Simulation summary

## reaction 3 MoO2Cl2(g) + 4 N2H4(g) → Mo(s) + 2 MoOCl3(g) + 4 H2(g) + 4 N2(g) + 4 H2O(g)
RPBE//rev-vdW-DF2 results
remark: this method missed its lab check, putting depositions too far uphill
electronic reaction energy: -0.67 eV
reaction free energy with each gas at 1 bar (200 °C): -6.55 eV
reaction free energy with each gas at 1 bar (300 °C): -7.52 eV
reaction free energy with each gas at 1 bar (400 °C): -8.51 eV

## reaction of HfF$_4$(g) with 5 SiHCl$_3$(g) to give HfSi(s), 4 SiCl$_3$F(g), H$_2$(g) and 3 HCl(g)
optB88-vdW//rev-vdW-DF2 results
remark: this method missed its lab check, putting depositions too far uphill
electronic reaction energy: 2.49 eV
reaction free energy with each gas at 1 bar (200 °C): 1.52 eV
reaction free energy with each gas at 1 bar (300 °C): 1.33 eV
reaction free energy with each gas at 1 bar (400 °C): 1.14 eV

## reaction Pt(CH3)3Cp(g) + CH3CH2I(g) + 2 H2(g) → Pt(s) + CpH(g) + C2H4(g) + 3 CH4(g) + HI(g)
optB88-vdW//rev-vdW-DF2 results
remark: this method missed its lab check, putting depositions too far uphill
electronic reaction energy: -2.22 eV
reaction free energy with each gas at 1 bar (200 °C): -3.43 eV
reaction free energy with each gas at 1 bar (300 °C): -3.69 eV
reaction free energy with each gas at 1 bar (400 °C): -3.93 eV

## the reaction Ni(Me-amd)2(g) + 2 Al(CH3)3(g) → Ni(s) + 2 Al(Me-amd)(CH3)2(g) + C2H6(g), Me-amd: N,N'-dimethylacetamidinate
rev-vdW-DF2 results
remark: this method missed its lab check, putting depositions too far uphill
electronic reaction energy: -4.56 eV
reaction free energy with each gas at 1 bar (200 °C): -4.15 eV
reaction free energy with each gas at 1 bar (300 °C): -4.09 eV
reaction free energy with each gas at 1 bar (400 °C): -4.03 eV

## the reaction MoO2Br2(g) + 3 SiHCl3(g) + 5 H2(g) → MoSi2(s) + SiBr2(g) + 9 HCl(g) + 2 H2O(g)
optB88-vdW//rev-vdW-DF2 results
remark: this method missed its lab check, putting depositions too far uphill
electronic reaction energy: 6.82 eV
reaction free energy with each gas at 1 bar (200 °C): 4.93 eV
reaction free energy with each gas at 1 bar (300 °C): 4.47 eV
reaction free energy with each gas at 1 bar (400 °C): 4.03 eV

## reaction Mo(CO)6(g) + NH3(g) → MoN(s) + 6 CO(g) + 3/2 H2(g)
RPBE//rev-vdW-DF2 results
remark: this method missed its lab check, putting depositions too far uphill
electronic reaction energy: 4.91 eV
reaction free energy with each gas at 1 bar (200 °C): 0.73 eV
reaction free energy with each gas at 1 bar (300 °C): -0.01 eV
reaction free energy with each gas at 1 bar (400 °C): -0.74 eV

## the reaction Co(iPr-amd)2(g) + 2 SiH4(g) → CoSi2(s) + 6 C2H4(g) + 4 HCN(g) + 7 H2(g), iPr-amd: N,N'-diisopropylacetamidinate
rev-vdW-DF2 results
remark: this method missed its lab check, putting depositions too far uphill
electronic reaction energy: 9.91 eV
reaction free energy with each gas at 1 bar (200 °C): -1.50 eV
reaction free energy with each gas at 1 bar (300 °C): -3.53 eV
reaction free energy with each gas at 1 bar (400 °C): -5.58 eV

## reaction 1/3 [CuI]3(g) + 1/4 SiH4(g) → Cu(s) + 1/4 SiI4(g) + 1/2 H2(g)
r2SCAN+rVV10//rev-vdW-DF2 results
remark: this method missed its lab check, putting depositions too far uphill
electronic reaction energy: -0.67 eV
reaction free energy with each gas at 1 bar (200 °C): -0.66 eV
reaction free energy with each gas at 1 bar (300 °C): -0.66 eV
reaction free energy with each gas at 1 bar (400 °C): -0.66 eV

## reaction Ni(Me-amd)2(g) + 4 SiH3Cl(g) → NiSi2(s) + 2 CH3NC(CH3)NCH2(g) + 2 SiCl2(g) + 7 H2(g), Me-amd: N,N'-dimethylacetamidinate
rev-vdW-DF2 results
remark: this method missed its lab check, putting depositions too far uphill
electronic reaction energy: 3.03 eV
reaction free energy with each gas at 1 bar (200 °C): -1.13 eV
reaction free energy with each gas at 1 bar (300 °C): -1.87 eV
reaction free energy with each gas at 1 bar (400 °C): -2.62 eV

## reaction 5 Ti(CH3CH(CH3)O)4(g) + 3/2 Si3H8(g) → Ti5Si3(s) + 20 CH3C(CH3)O(g) + 13 H2(g) + 3/2 SiH4(g)
RPBE//rev-vdW-DF2 results
remark: this method missed its lab check, putting depositions too far uphill
electronic reaction energy: 23.44 eV
reaction free energy with each gas at 1 bar (200 °C): -0.24 eV
reaction free energy with each gas at 1 bar (300 °C): -4.42 eV
reaction free energy with each gas at 1 bar (400 °C): -8.58 eV

## solid tungsten formation via WCl$_6$(g) + 3/2 N$_2$H$_4$(g) → W(s) + 3/2 N$_2$(g) + 6 HCl(g)
RPBE//rev-vdW-DF2 results
remark: this method missed its lab check, putting depositions too far uphill
electronic reaction energy: 0.15 eV
reaction free energy with each gas at 1 bar (200 °C): -3.93 eV
reaction free energy with each gas at 1 bar (300 °C): -4.63 eV
reaction free energy with each gas at 1 bar (400 °C): -5.33 eV

## reaction Ru(dmpd)2(g) + 7/6 O2(g) → Ru(s) + 11/6 Hdmpd(g) + 7/6 CO2(g), Hdmpd: 2,4-dimethyl-1,3-pentadiene, dmpd: 2,4-dimethylpentadienyl
optB88-vdW//rev-vdW-DF2 results
remark: this method missed its lab check, putting depositions too far uphill
electronic reaction energy: -5.69 eV
reaction free energy with each gas at 1 bar (200 °C): -6.66 eV
reaction free energy with each gas at 1 bar (300 °C): -6.87 eV
reaction free energy with each gas at 1 bar (400 °C): -7.07 eV

## reaction Rh(acac)(CO)2(g) + 19/6 O3(g) → Rh(s) + 3 CO2(g) + 4 CO(g) + 7/2 H2O(g), acac: acetylacetonate
optB88-vdW//rev-vdW-DF2 results
remark: this method missed its lab check, putting depositions too far uphill
electronic reaction energy: -20.18 eV
reaction free energy with each gas at 1 bar (200 °C): -24.71 eV
reaction free energy with each gas at 1 bar (300 °C): -25.62 eV
reaction free energy with each gas at 1 bar (400 °C): -26.52 eV

## conversion of TiF$_4$(g) + 4 SiCl$_4$(g) + 8 H$_2$(g) into TiSi$_2$(s) + 2 SiF$_2$(g) + 16 HCl(g)
RPBE//rev-vdW-DF2 results
remark: this method missed its lab check, putting depositions too far uphill
electronic reaction energy: 13.35 eV
reaction free energy with each gas at 1 bar (200 °C): 9.21 eV
reaction free energy with each gas at 1 bar (300 °C): 8.35 eV
reaction free energy with each gas at 1 bar (400 °C): 7.51 eV

## reaction 13/2 [AlH(CH3)2]2(g) + [NiCl2]2(g) → Ni2Al3(s) + 6 Al(CH3)3(g) + 4 Al(CH3)2Cl(g) + 13/2 H2(g)
rev-vdW-DF2 results
remark: this method missed its lab check, putting depositions too far uphill
electronic reaction energy: -5.49 eV
reaction free energy with each gas at 1 bar (200 °C): -11.76 eV
reaction free energy with each gas at 1 bar (300 °C): -12.96 eV
reaction free energy with each gas at 1 bar (400 °C): -14.16 eV

## reaction Sc(Me-amd)Cp2(g) + SiH4(g) → ScSi(s) + 5/2 CpH(g) + 3/2 HCN(g) + 13/4 H2(g) + 1/4 N2(g), Me-amd: N,N'-dimethylacetamidinate
rev-vdW-DF2 results
remark: this method missed its lab check, putting depositions too far uphill
electronic reaction energy: 5.86 eV
reaction free energy with each gas at 1 bar (200 °C): 1.70 eV
reaction free energy with each gas at 1 bar (300 °C): 0.96 eV
reaction free energy with each gas at 1 bar (400 °C): 0.22 eV

## reaction Ti(N(CH3)2)2Cl2(g) + NH3(g) → TiN(s) + 3/2 HN(CH3)2(g) + 1/2 CH3NCH2(g) + 2 HCl(g)
optB88-vdW//rev-vdW-DF2 results
remark: this method missed its lab check, putting depositions too far uphill
electronic reaction energy: 1.51 eV
reaction free energy with each gas at 1 bar (200 °C): 0.11 eV
reaction free energy with each gas at 1 bar (300 °C): -0.13 eV
reaction free energy with each gas at 1 bar (400 °C): -0.37 eV

## reaction Co(acac)2(g) + 6 HCOOH(g) → Co(s) + 16 CO(g) + 13 H2(g), acac: acetylacetonate
optB88-vdW//rev-vdW-DF2 results
remark: this method missed its lab check, putting depositions too far uphill
electronic reaction energy: 19.71 eV
reaction free energy with each gas at 1 bar (200 °C): 1.52 eV
reaction free energy with each gas at 1 bar (300 °C): -1.54 eV
reaction free energy with each gas at 1 bar (400 °C): -4.61 eV

## reaction ZrCpCl3(g) + 2 SiH4(g) → ZrSi2(s) + CpH(g) + 2 H2(g) + 3 HCl(g)
optB88-vdW//rev-vdW-DF2 results
remark: this method missed its lab check, putting depositions too far uphill
electronic reaction energy: 3.71 eV
reaction free energy with each gas at 1 bar (200 °C): 1.99 eV
reaction free energy with each gas at 1 bar (300 °C): 1.65 eV
reaction free energy with each gas at 1 bar (400 °C): 1.31 eV

## the reaction HfF4(g) + 2 Si2H6(g) → HfSi2(s) + 2 SiF2(g) + 6 H2(g)
RPBE//rev-vdW-DF2 results
remark: this method missed its lab check, putting depositions too far uphill
electronic reaction energy: 2.85 eV
reaction free energy with each gas at 1 bar (200 °C): -0.06 eV
reaction free energy with each gas at 1 bar (300 °C): -0.60 eV
reaction free energy with each gas at 1 bar (400 °C): -1.15 eV